Computed values

Calculations on the gas-phase insertion SiCl(CH3)3 + SiCl2 → CH3Si(CH3)2SiCl3 with ωB97M-V//ωB97X-D3(BJ) yield a ΔrH(298 K) of -119.7 kJ mol⁻¹, a Gibbs free energy of reaction at 100 °C and 1 bar of -55.0 kJ mol⁻¹, a Gibbs free energy of reaction at 200 °C and 1 bar of -36.6 kJ mol⁻¹, a Gibbs free energy of reaction at 300 °C and 1 bar of -18.3 kJ mol⁻¹ and a Gibbs free energy of reaction at 400 °C and 1 bar of 0.1 kJ mol⁻¹.
Calculations on the ligand redistribution CuCl(g) + Al(CH3)3(g) → Cu(CH3)(g) + Al(CH3)2Cl(g) with PBE0-D3(BJ)//ωB97X-D3(BJ) (remark: not checked against measurements) yield a ΔrH(298 K) of -31.8 kJ mol⁻¹.
With ωB97M-V//PBE0-D3(BJ), we obtain for the gas-phase reaction SbH2(SH) → SbH + H2S (remark: not checked against measurements) a ΔH_rxn at 298 K of 126.1 kJ mol⁻¹, a Gibbs free energy change of the reaction at 298 K and 1 bar of 89 kJ mol⁻¹, a Gibbs free energy change of the reaction at 500 K and 1 bar of 63 kJ mol⁻¹ and a Gibbs free energy change of the reaction at 700 K and 1 bar of 38 kJ mol⁻¹.
Calculations on the gas-phase ligand exchange Al(CH3)2Cl + Al(CH3)2Cl → Al(CH3)Cl2 + Al(CH3)3 with CCSD(T)//ωB97X-D3(BJ) (remark: not checked against measurements) yield a ΔrH(298 K) of 16.3 kJ mol⁻¹.
With ωB97M-V//PBE0-D3(BJ), we obtain for the gas-phase reaction AlI3 → AlI2 + I (remark: not checked against measurements) a ΔrH(298 K) of 314.8 kJ mol⁻¹.
Calculations on the gas-phase reaction HF + SiH3OSiOSiH3 → SiHF(OSiH3)2 (second reactant: a molecular model of a twofold Si, which is a silylene; surface modeled: silica) with ωB97M-V//ωB97X-D3(BJ) (remark: not checked against measurements) yield a ΔrH(298 K) of -292.1 kJ mol⁻¹, a Gibbs free energy of reaction at 100 °C and 1 bar of -239.1 kJ mol⁻¹, a Gibbs free energy of reaction at 200 °C and 1 bar of -224.2 kJ mol⁻¹, a Gibbs free energy of reaction at 300 °C and 1 bar of -209.1 kJ mol⁻¹ and a Gibbs free energy of reaction at 400 °C and 1 bar of -193.9 kJ mol⁻¹.
With ωB97M-V//PBE0-D3(BJ), we obtain for the gas-phase reaction SiMe3Cl + H2O → SiMe3(OH) + HCl a ΔH_rxn at 298 K of 11.2 kJ mol⁻¹, a Gibbs free energy change of the reaction at 298 K and 1 bar of 9 kJ mol⁻¹, a Gibbs free energy change of the reaction at 500 K and 1 bar of 8 kJ mol⁻¹ and a Gibbs free energy change of the reaction at 700 K and 1 bar of 6 kJ mol⁻¹.
With ωB97M-V//PBE0-D3(BJ), we obtain for the gas-phase reaction La(acac)3 + H2O → La(OH)(acac)2 + Hacac (acac: acetylacetonato) (remark: not checked against measurements) a ΔH_rxn at 298 K of 83.2 kJ mol⁻¹, a Gibbs free energy change of the reaction at 298 K and 1 bar of 68 kJ mol⁻¹, a Gibbs free energy change of the reaction at 500 K and 1 bar of 56 kJ mol⁻¹ and a Gibbs free energy change of the reaction at 700 K and 1 bar of 44 kJ mol⁻¹.
With PW6B95-D3(BJ)//ωB97X-D3(BJ), we obtain for the gas-phase reaction HfCpCl3 + Si(OH)(CH3)(OSiH3)2 → Hf(OSi(CH3)(OSiH3)2)CpCl2 + HCl (second reactant: a molecular model of a silanol beside a methyl; surface modeled: a low-k organosilicate) (remark: not checked against measurements) a ΔrH(298 K) of -14.7 kJ mol⁻¹.
With r2SCAN-D4//PBE0-D3(BJ), we obtain for the gas-phase reaction In(iPr)Cl2 → InHCl2 + propene (remark: not checked against measurements) a ΔH_rxn at 298 K of 101.8 kJ mol⁻¹.
Calculations on the gas-phase reaction WF6 + H2O → WF5(OH) + HF with PBE0-D3(BJ) (remark: not checked against measurements) yield a ΔH_rxn at 298 K of 15.3 kJ mol⁻¹ and a reaction entropy change at 298 K, 1 bar of 22 J/(mol K).
Calculations on the gas-phase reaction Bi(vinyl)3 → BiH(vinyl)2 + C2H2 with PBE0-D3(BJ) (remark: not checked against measurements) yield a ΔH_rxn at 298 K of 172.5 kJ mol⁻¹ and a reaction entropy change at 298 K, 1 bar of 160 J/(mol K).
Calculations on the gas-phase reaction Al(CH3CH(CH3)O)(C2H5)2 → Al(CH3CH(CH3)O)(C2H5)(CH2) + CH3 with r2SCAN+rVV10//PBE0-D3(BJ) (remark: not checked against measurements) yield a ΔrH(298 K) of 312.4 kJ mol⁻¹.
With PBE0-D3(BJ), we obtain for the gas-phase reaction BH2OCH(CH2N(CH3)2)(CH3) → CH3CHCHN(CH3)CH3 + BH2OH (remark: not checked against measurements) a ΔrH(298 K) of 91.0 kJ mol⁻¹ and a ΔS at 298 K and 1 bar of 210 J/(mol K).
With ωB97M-V//PBE0-D3(BJ), we obtain for the gas-phase reaction MoCl5 + NH3 → MoCl4(NH2) + HCl (remark: not checked against measurements) a ΔH_rxn at 298 K of -22.2 kJ mol⁻¹, a Gibbs free energy change of the reaction at 298 K and 1 bar of -21 kJ mol⁻¹, a Gibbs free energy change of the reaction at 500 K and 1 bar of -21 kJ mol⁻¹ and a Gibbs free energy change of the reaction at 700 K and 1 bar of -22 kJ mol⁻¹.
Calculations on the gas-phase reaction In(iBu)Cl2 → InHCl2 + Me2C=CH2 with PBE0-D3(BJ) (remark: not checked against measurements) yield a ΔH_rxn at 298 K of 111.2 kJ mol⁻¹ and a reaction entropy change at 298 K, 1 bar of 167 J/(mol K).